Simulation summary

At the r²SCAN level, Zr<sub>36</sub>ReAl<sub>17</sub>C<sub>18</sub> (space group P-6m2, No. 187) shows a density of 5.54 g/cm³, an energy above competing phases of 78 meV/atom, a cohesive energy of 6.41 eV/atom and a states at Fermi level of 0.37 per eV per atom.

At the DD-r2SCANH with spin-orbit coupling level, Cs2NaAcH6 (space group Fm-3m) shows a calculated band gap of 4.35 eV.

At the optB86b-vdW level, orthorhombic BiSbSe3 (space group Pnma) shows a formation energy of -0.31 eV per atom.

At the r2SCAN+rVV10 level, Sr<sub>3</sub>Bi<sub>4</sub>O<sub>9</sub> (space group P1, No. 1) shows a density of 7.01 g/cm³, an energy above competing phases of 31 meV/atom and a cohesive energy of 4.63 eV/atom.

At the r²SCAN level, Bi<sub>2</sub>Si<sub>4</sub>O<sub>11</sub> (space group P1, No. 1) shows a volume of 18.1 Å³ per atom.

At the r2SCAN+D4 level, BiAsO<sub>3</sub> (space group P2<sub>1</sub>/c, No. 14) shows a shear modulus of 17 GPa and a Young's modulus of 44 GPa.

According to r²SCAN, the (10-1) surface of Sr3CaPt2 (space group C2/m) has an adsorption energy of C by r2SCAN of 3.37 eV, an adsorption energy of CH3 by r2SCAN of 0.44 eV and an adsorption energy of C less that of CH3 by r2SCAN of 2.92 eV.

At the r2SCAN+rVV10 level, a K<sub>7</sub>Sc<sub>8</sub>SbSe<sub>18</sub>(331) slab (space group C2/m, No. 12) shows an ionization energy of 4.90 eV.

According to r²SCAN, RuTaO4 (space group I41md) has a calculated band gap of 0.00 eV.

According to r2SCAN+rVV10, the (100) surface of TeSe2 (space group C2) has a surface energy of 0.20 J/m².

At the r2SCAN+rVV10 level, a CsLa<sub>4</sub>InTe<sub>4</sub>(10-2) slab (space group P2/m, No. 10) shows a surface energy of 0.54 J/m².

According to HSE, Ba<sub>3</sub>NdInO<sub>6</sub> (space group R-3c, No. 167) (remark: 4f levels left out) has a calculated band gap of 4.65 eV.